Q: What does BEEF-vdW on rescaled rev-vdW-DF2 geometries give for Ir substituting for one Al atom in the top layer of Al/Rh-terminated RhAl(110) (remark: the same calculation in rev-vdW-DF2 missed its lab check on pure metals)?
A: The ΔE_sub (Ir from Ir(s), Al to Al(s)) is 2.79 eV and the segregation energy relative to the equivalent site 4.3 Å below the surface (negative if this site is favored) is -0.73 eV.

Q: What does r2SCAN meta-GGA give for Ga on Ta's site in amorphous Ta75Si25 (mean over sites) (remark: not checked against measurements; a learned potential made the glass)?
A: The substitutional energy with respect to bulk gallium and bulk tantalum is 0.20 eV.

Q: What does RPBE on rescaled rev-vdW-DF2 geometries give for S substituting for one Si atom in the top layer of the Co/Si-terminated CoSi2(110) surface (remark: the same calculation in rev-vdW-DF2 missed its lab check on pure metals)?
A: The S_Si defect formation energy with chemical potentials from gas-phase H2S minus H2 for S and the elemental solid for Si is -0.11 eV and the segregation energy relative to the equivalent site 3.8 Å below the surface (negative if this site is favored) is -1.46 eV.

Q: What does RPBE on rescaled rev-vdW-DF2 geometries give for S on one N site 0.8 Å below the N-terminated ε-TaN(10-11) surface (S relaxes off the site) (remark: the same calculation in rev-vdW-DF2 missed its lab check on pure metals)?
A: The substitution energy (S taken from gaseous H2S minus H2, N returned to gaseous NH3 minus 3/2 H2) is -0.70 eV and the segregation energy relative to the equivalent site 4.8 Å below the surface (negative if this site is favored) is -3.40 eV.

Task: estimate the RPBE on r2SCAN geometries result for Sn_Mo substitutional defect in amorphous Mo2C (mean over sites) (remark: not checked against measurements; a learned potential made the glass).
Answer: substitutional energy with respect to bulk tin and bulk molybdenum 1.42 eV

Task: estimate the r2SCAN+rVV10 on rescaled rev-vdW-DF2 geometries result for stepped Mo(321) with one top-plane Mo atom replaced by H (H sits at the side of the vacancy, whose formation is included) (remark: the same calculation in rev-vdW-DF2 missed its lab check on pure metals).
Answer: energy to substitute H for Mo, with H from ½ H2(g) and Mo returned to Mo(s) -0.39 eV and segregation energy relative to the equivalent site 4.0 Å below the surface (negative if this site is favored) -3.09 eV

Task: estimate the PBEsol on r2SCAN geometries result for Zr_Ta substitutional defect in amorphous Ta40W35Si25 (mean over sites) (remark: not checked against measurements; a learned potential made the glass; only 2 sites gave a value).
Answer: substitutional energy with respect to bulk zirconium and bulk tantalum -0.06 eV

Task: estimate the PBEsol on r2SCAN geometries result for Ge_Ta substitutional defect in amorphous Ir45Ta55 (mean over sites) (remark: not checked against measurements; a learned potential made the glass; only 2 sites gave a value).
Answer: substitutional energy with respect to bulk germanium and bulk tantalum -0.14 eV

Task: estimate the rev-vdW-DF2 result for Nb_Si in TaSi2(10-12) (Si termination, depth 0.4 Å) (remark: this method missed its lab check on pure metals).
Answer: ΔE_sub (Nb from Nb(s), Si to Si(s)) 1.65 eV and segregation energy relative to the equivalent site 4.2 Å below the surface (negative if this site is favored) -0.20 eV

Q: What does rev-vdW-DF2 give for Nb in place of one Si atom 2.8 Å below the Si/Ti-terminated C54-TiSi2(131) surface (axes a < b < c) (remark: this method missed its lab check on pure metals)?
A: The ΔE_sub (Nb from Nb(s), Si to Si(s)) is 1.13 eV and the segregation energy relative to the equivalent site 4.6 Å below the surface (negative if this site is favored) is -0.32 eV.

Q: What does BEEF-vdW on rescaled rev-vdW-DF2 geometries give for substitutional Ag on a top-layer site of the ferromagnetic Ni(111) surface (remark: the same calculation in rev-vdW-DF2 missed its lab check on pure metals)?
A: The E_sub (Ag from Ag(s), Ni to FM Ni(s)) is 0.13 eV and the segregation energy relative to the equivalent site 4.0 Å below the surface (negative if this site is favored) is -1.10 eV.

Q: What does BEEF-vdW on rescaled rev-vdW-DF2 geometries give for a substitutional Rh atom in the top layer of Ru(10-11) (remark: the same calculation in rev-vdW-DF2 missed its lab check on pure metals)?
A: The ΔE_sub (Rh from Rh(s), Ru to Ru(s)) is -0.44 eV and the segregation energy relative to the equivalent site 4.4 Å below the surface (negative if this site is favored) is -0.43 eV.